{"compound": "ferrous aluminate spinel", "method": "r2SCAN", "net magnetization [Bohr magnetons per atom]": 0.00}
{"compound": "CuPt-ordered InGaP2", "space_group": "R3m", "method": "r2SCAN", "bulk modulus K [GPa]": 75}